First-principles data

Q: What does r2SCAN, initial state alone give for Ag2MgGeTe4 (I-42m) (element: Te)?
A: The average Te 3d5/2 binding energy in the initial-state approximation is 571.75 eV and the site-to-site spread (max − min) of Te 3d5/2 binding energies in the initial-state approximation is 0.00 eV.